Compound; Space group; Case; Functional; Remark; Result
uncovered alpha-MoO3(010) surface; -; recoil ejection of O from the surface, kick along the outward normal to the O atom, which has 2 O-Mo bonds to the surface and lies 1.95 Å below the highest atom, 1.29 nm² cell at 0 K, one trajectory after a recoil of 10.34 eV; r2SCAN molecular dynamics; -; "pull-back force on O at 4.88 fs 2.80 eV/Å; pull-back force on O at 10.13 fs 5.27 eV/Å; pull-back force on O at 15.29 fs 6.05 eV/Å; pull-back force on O at 22.89 fs 2.87 eV/Å; pull-back force on O at 32.34 fs 2.29 eV/Å; pull-back force on O at 44.76 fs 1.38 eV/Å"
bixbyite In2O3; Ia-3; Pb on In's site, C2-symmetric In site, charge +1, no free-carrier scattering, 1e20 defects/cm³; PBEsol (partly with r2SCAN force constants) + T-matrix and Boltzmann transport; "the same calculation in r2SCAN missed its lab check on dopants that give free carriers; the defect's scattering is probably a little low"; "mean phonon-defect scattering rate τ⁻¹ at a frequency of 0.5 THz 0.014 ns⁻¹; mean phonon-defect scattering rate τ⁻¹ at a frequency of 1 THz 0.24 ns⁻¹; mean phonon-defect scattering rate τ⁻¹ at a frequency of 1.5 THz 1.5 ns⁻¹; mean phonon-defect scattering rate τ⁻¹ at a frequency of 2 THz 7.8 ns⁻¹; mean phonon-defect scattering rate τ⁻¹ at a frequency of 3 THz 36 ns⁻¹; mean phonon-defect scattering rate τ⁻¹ at a frequency of 4 THz 31 ns⁻¹"
elementary step Ni(CH2CHCH2)2* + * → Ni(CH2CHCH2)* + CH2CHCH2* on Al-terminated Ni2Al3(10-11); -; -; optB88-vdW//rev-vdW-DF2; the same calculation in rev-vdW-DF2 missed its lab check; "activation barrier relative to the adsorbed reactant 0.21 eV; transition-state energy relative to the gas-phase reactant -3.27 eV"
HCl-induced cleavage of the In-O bond in the In(OH)2(H2O)-OSn(OH)3 cluster model of an In, Ga, Zn or Sn oxide (e.g. IGZO or ITO), in aqueous solution; -; 3 further explicit waters, etchant at 1 mol/L, its parts already together, a path on which the metal first binds the new group; ωB97M-V/SMD//B3LYP-D4; "this method missed its lab check; includes the metal's uptake of water; the metal may hold too few waters; forms with a further bridge, which can be much lower, were left out"; "ΔG_TS1 relative to the sum of the isolated reactants (In–Cl bond making, T = 25 °C) -108.2 kJ mol⁻¹; Gibbs free energy of the product complex relative to the separated reactants at 25 °C -128.8 kJ mol⁻¹"
the reactant complex of the gas-phase oxidative addition IrCl3 + N2H4 → Ir(NH2)2Cl3; -; triplet; PW6B95-D3(BJ)//ωB97X-D3(BJ); "not checked against measurements; strong spin-orbit coupling is left out"; H(298 K) − ΣH(free reactants, 298 K) -173.5 kJ mol⁻¹
a-La2O3/a-HfO2 stack; -; "O atom (bonded to 3 La at 2.25 to 2.35 Å; 3.8 Å from the defect's centre; 6.1 Å into the amorphous La2O3 from the interface) at an O vacancy (charge 0; 3.5 Å into the amorphous La2O3 from the interface) in a stack"; r2SCAN ΔSCF on HSE06 geometries; "atoms' shifts narrowly missed their lab check; one small model of the interface; includes a wider rearrangement of the stack; atoms move off their sites; the atoms were relaxed in a higher electronic state"; ΔBE (O 1s, same atom, with defect minus without) 0.05 eV
low-density a-InGaZnO4 model with ρ = 4.75 g·cm⁻³; -; "O atom (bonded to 2 In and 1 Zn; 2.68 Å from the defect) at an O vacancy (charge 0; the missing O was bonded to 2 In and 1 Ga; nearest metals In at 1.5 Å, Ga at 1.7 Å, Zn at 2.5 Å, In at 2.7 Å and Ga at 3.0 Å)"; DFT (r2SCAN); "not checked against measurements; a learned potential made the glass; includes a lasting rearrangement of the glass; with the core hole its sign may differ"; "initial-state chemical shift of the O 1s binding energy from its mean in the defect-free film -0.44 eV; initial-state O 1s core-level binding energy shift relative to the same atom in the defect-free structure 0.13 eV"
S replacing Al at the θ-CuAl2(001)/WC-type TaN(0001) coincidence interface (Al-terminated CuAl2, Ta-terminated TaN); -; one solute atom per 1.08 nm², matched at 3:15 surface cells, rotated by 15°, TaN strained by 0.1% and -3.7%; DFT-PBEsol; "the same calculation in r2SCAN missed its lab check; an idealized interface, with no sites tried inside the TaN; the conductor would break within itself first; the fracture surfaces are metastable"; change in ideal work of separation per segregant atom, Rice-Wang thermodynamic model, segregant on the CuAl2 fracture surface (negative if embrittling) -1.71 eV
Co in place of one N atom 2.1 Å below the TiN(100) surface; -; -; RPBE on rescaled rev-vdW-DF2 geometries; "the same calculation in rev-vdW-DF2 missed its lab check on pure metals; a lower state may have been missed; a lower magnetic state may have been missed"; substitution energy (Co taken from ferromagnetic solid Co, N returned to gaseous NH3 minus 3/2 H2) 4.22 eV
α-cristobalite SiO2(101) surface with 2.4 OSi(CH3)3 and 2.4 OH groups per nm²; -; "C atom (in a molecule with no bond to the surface; bonded to N and 2 C; C-N 1.37 Å, C-C 1.40 to 1.41 Å) of intact adsorbed benzotriazole, coverage 0.61 per nm²"; PBEsol ΔSCF on r2SCAN+rVV10 geometries; "its lab check passed, but had no case like this; one of several forms of this termination"; EB(C 1s) (adsorbate-free surface E_vac = 0, calibrated to one experimental line) 290.59 eV
reaction of the OH⁻ anion with Al(OH)2(H2O)–PH2 (model compound for AlP) that cleaves the Al–P linkage in water; -; 3 further explicit waters, etchant at 1 mol/L, hydrolysis; PBE0-D3(BJ)/SMD//B3LYP-D4; "this method missed its lab check; the change with temperature is unreliable; the metal has fewer neighbors than in many solids, so may react far more easily than its film; the metal may hold too few waters; ωB97M-V's barriers on metals are below measured ones"; log10 of the per-bond transition state theory rate in s⁻¹ at 80 °C in 1 M etchant 7.7
Ru2Al3; I4/mmm; Br migration by the interstitial mechanism; DFT (r2SCAN); "not checked against measurements; the small cell strains the interstitial, raising its energy; the small cell strains the saddle, raising its energy; reaching this path from the most stable site may cost more"; "classical energy barrier to three-dimensional migration (no ZPE) 3.19 eV; Em (3D diffusion, with ZPE) 3.18 eV"
N_O-H complex near the a-Al2O3/a-In3GaZn2O8 interface; -; 2.4 Å into the amorphous In3GaZn2O8 from interface 1; DFT (r2SCAN); "one site in one model; a metastable level in HSE06; the glass itself may hold the carrier; the passivant doesn't stay bonded at the defect; includes a wider rearrangement of the stack; its depth differs with its charge; the same calculation in HSE06 missed its lab check"; "(+5/+4) charge transition level above the VBM of amorphous In3GaZn2O8 1.08 eV; (+4/+3) charge transition level above the VBM of amorphous In3GaZn2O8 0.60 eV"
Al7BN8; Cm; Fe_Al defect, an ordered alloy, on the 4b site with 4 N neighbours at a mean 1.90 Å; DD-RSH-CAM; "less sure for a partly filled d or f shell; a charge may not be stable; the carriers may be the host's own; this method missed its lab check"; "(-/2-) defect level above the top of the valence band 5.63 eV; (-/2-) defect level below the bottom of the conduction band 0.27 eV"
GaP; F-43m; recoil event initiated on the phosphorus sublattice, bonded to 4 Ga, 144-atom cell at 0 K, kicked about 3° off [-1-1-1], 3° from pointing at a bonded neighbour, on a line that passes 0.1 Å from the Ga atom 2.4 Å ahead, one trajectory after a recoil of 14.3 eV; RPBE on r2SCAN geometries; "not checked against measurements; the pseudopotentials are a few % off in the closest collision"; excess potential energy ΔE_pot over the pristine lattice at the trajectory's highest-energy snapshot 10.60 eV
cubic La2O3; Ia-3; S on O's site; DFT (r2SCAN); -; "unpaired-spin count for q = +6 0.0; unpaired-spin count for q = +2 0.0; unpaired-spin count for q = 0 0.0; unpaired-spin count for q = -1 1; local magnetic moment on the S atom in charge state -1, within its PAW sphere 0.00 μB"
zircon-type HfSiO4; -; (Va_O–La_Hf) defect complex, in its lowest form at each charge; hybrid DFT (HSE06); not checked against measurements; "ΔE_form at ε_vol = -1.5% (hydrostatic), q = +1, EF at VBM 296 meV; ΔE_form at ε_vol = +1.5% (hydrostatic), q = +1, EF at VBM -310 meV; formation energy at -2% (001) biaxial strain relative to the unstrained crystal, charge state +1, Fermi level at the valence band maximum 350 meV; formation energy at +2% (001) biaxial strain relative to the unstrained crystal, charge state +1, Fermi level at the valence band maximum -408 meV; formation energy at -1% strain under [100] uniaxial stress relative to the unstrained crystal, charge state +1, energetically most favourable orientation, Fermi level at the valence band maximum 82 meV; formation energy at +1% strain under [100] uniaxial stress relative to the unstrained crystal, charge state +1, energetically most favourable orientation, Fermi level at the valence band maximum -120 meV"
β-Si3N4(0001) with NH2 at 6.0 × 10¹⁴ cm⁻² and NH at 6.0 × 10¹⁴ cm⁻²; -; "reaction N-Al(NH2)(OiPr)* + NH3 → N-Al(NH2)2* + iPrOH (co-reactant's ligand exchange; following N-H* + AlMe2(OiPr) → N-AlMe(OiPr)* + CH4 and then N-AlMe(OiPr)* + NH3 → N-Al(NH2)(OiPr)* + CH4; the grafted Al is bonded to one N and two NH2 of the surface), 1.50 nm² cell"; RPBE//r2SCAN+rVV10; "not checked against measurements; includes a rearrangement of the surface; other bonds change too"; binding energy of the reactant to the surface (negative if bound) -0.82 eV
Ge(100)-(2×1):H with H–Ge–Ge–H dimers; -; "C atom (in C8H24N4Ta; bonded to 3 H and N; one of 8 alike) of the adsorbed product of the step Ge-H* + Ta(NMe2)5 → Ge-Ta(NMe2)4* + HNMe2, coverage 0.78 per nm²"; HSE06 ΔSCF on r2SCAN+rVV10 geometries; "not checked against measurements; the product may have lower forms"; C 1s CLS relative to the C bound to 3 H and N in gas-phase PDMAT 0.22 eV
amorphous ternary oxide containing indium and zinc in a mole ratio of 1 to 3; -; "In atom (bonded to 5 O; 3.97 Å from the defect) at interstitial H (charge -1; as H on metal; nearest metals Zn at 1.6 Å, Zn at 1.7 Å, In at 3.0 Å, Zn at 3.0 Å and In at 3.1 Å)"; DFT (r2SCAN); "not checked against measurements; a learned potential made the glass; the structure isn't a minimum in HSE06; usually not the lowest form at this charge; without the cell's charged background, about 0.2 eV higher per unit of positive charge; with the core hole its sign may differ"; "initial-state chemical shift of the In 1s binding energy from its mean in the defect-free film -0.07 eV; initial-state In 1s core-level binding energy shift relative to the same atom in the defect-free structure -0.17 eV"
amorphous ternary oxide containing indium and gallium in a mole ratio of 1 to 2; -; "Ga atom (bonded to 5 O; 3.72 Å from the defect) at an O vacancy holding one H (charge -1; as H on metal; the missing O was bonded to 2 In and 2 Ga; nearest metals In at 1.8 Å, Ga at 2.0 Å, In at 2.1 Å, Ga at 2.5 Å and Ga at 3.7 Å)"; LAK on r2SCAN geometries; "such values missed their lab check; a learned potential made the glass; metals trap two of the electrons, and in HSE06 such forms are almost never as stable as charge +1"; ⁷¹Ga quadrupole coupling C_Q (eQV_zz/h) -15.9 MHz
N_O in amorphous Ga-Zn oxide (Ga:Zn = 5:1); -; at an O site originally bonded to Ga at 1.84 Å, Ga at 1.86 Å, Ga at 2.01 Å, Fermi level at the conduction band minimum, against ½N2 and ½O2; DD-PBE0; "a learned potential made the glass; not checked against measurements, and a related check on crystals missed; one site in one model; may include the glass's own relaxation"; formation energy of the defect in the -1 charge state 2.84 eV
θ-Al2O3; -; (H_i–N_O) defect complex, charge +1, spin 1/2, on the O site with 3 Al at a mean 1.79 Å, about C1 symmetry, nucleus: Al with 3 O at 1.75 to 1.79 Å and 1 N at 1.83 Å, 1.83 Å from the atom with the most spin; PBEsol on HSE06 geometries; "this charge is never the stable one; the isotropic part lacks core polarization"; "isotropic hyperfine parameter a for ²⁷Al -29.8 MHz; b(²⁷Al) = (A∥ − A_iso)/2 -0.84 MHz"
a-InGaZnO (In:Ga:Zn = 3:1:1); -; "O atom (bonded to 4 In; 3.36 Å from the defect) at interstitial H (charge -1; as H on metal; nearest metals In at 1.8 Å, In at 1.9 Å, In at 3.1 Å, In at 3.3 Å and Ga at 3.4 Å)"; DFT (r2SCAN); "such values missed their lab check; a learned potential made the glass; usually not the lowest form at this charge"; "C_Q (e²qQ/h) of ¹⁷O 2.75 MHz; EFG tensor asymmetry 0.59"
fragmentation of surface-bound Mo(HCl)(NH) into surface-bound Mo(NH) and HCl on the (001) face of beta-Mo2N terminated by molybdenum and nitrogen; -; -; RPBE//rev-vdW-DF2; -; activation barrier relative to the adsorbed reactant 0.43 eV
Zn_In-H complex near the a-HfO2/a-In2O3 interface; -; 3.1 Å into the amorphous In2O3 from interface 1; hybrid DFT (HSE06); one site in one model; net spin moment of the cell at charge +2 0.00 μB
lone Pt adatom at a step of W(110) whose edge runs along a close-packed row; -; -; RPBE; -; step attachment energy at the ascending step edge, relative to the terrace (negative if bound to the step) -0.129 eV
Mo5Si3 deposition via 5 Mo(CO)6(g) + 6 SiH2I2(g) → Mo5Si3(s) + 3 SiI4(g) + 30 CO(g) + 6 H2(g); -; -; ωB97M-V with measured sublimation enthalpies and rev-vdW-DF2's formation energy of the solid; this method missed its lab check; reaction enthalpy at 298 K 7.44 eV
shorted capacitor of tetragonal (P42/nmc) Hf0.5Zr0.5O2 (100) between O-ended IrO2(100) electrodes; -; 8 cation planes thick, ordered alloy, clamped to the polar phase's lattice, pseudocubic indices, fourfold axis in the plane along the polar phase's long axis, rutile IrO2 strained to fit the film, abrupt single-domain model; LDA on r2SCAN+rVV10 geometries; "not checked against measurements; an electrode reconstructed; the reference film became distorted at an interface"; "relative energy (same capacitor with a polar film = 0) -20 meV per formula unit; combined interface and field term in the energy relative to the polar-film capacitor -0.75 J m⁻²"
HfO2/SiO2 bilayer on (110) silicon; -; "O atom (bonded to 2 Si at 1.67 to 1.71 Å with an angle of 121°; 2.6 Å from the defect's centre; 0.9 Å into the amorphous SiO2 from the Si/SiO2 interface at the channel's upper face) at an O vacancy (charge 0; 2.2 Å into the amorphous SiO2 from the SiO2/HfO2 interface nearest the channel's upper face) in a stack"; PBEsol ΔSCF on HSE06 geometries; "atoms' shifts narrowly missed their lab check; one small model of the interface"; "O 1s binding energy shift with respect to the average peak position within the amorphous SiO2 on top of the channel without the defect -1.72 eV; initial-state part of the O 1s shift relative to the mean line inside the amorphous SiO2 on the channel's upper face without the defect -0.66 eV; final-state effect on the O 1s core-level shift relative to the mean O 1s line of pristine amorphous SiO2 on the channel's upper face -1.06 eV"
3C-SiC; F-43m; Ag on Si's site, 3C polytype, charge -1, spin 1, about C3v symmetry, nucleus: C with 4 Si at 1.87 to 1.90 Å, 2.92 Å from the atom with the most spin, mean of 6 alike; DD-PBE0 on HSE06 geometries; -; "isotropic HFCC for ¹³C 8.01 MHz; ¹³C anisotropic hyperfine parameter b (A∥ = a + 2b) 1.92 MHz; ∫(ρ↑ − ρ↓) dV over the atom's Voronoi cell 0.035 electrons"
*Si3H8 → *SiH3SiH2SiH2 + *H on the Si/Ti-terminated Ti5Si3(0001) facet; -; -; optB88-vdW//rev-vdW-DF2; "the same calculation in rev-vdW-DF2 missed its lab check; the program warned about an electronic state; it probably has a faster way to split"; "activation barrier relative to the adsorbed reactant 0.29 eV; transition-state energy relative to the gas-phase reactant -2.24 eV"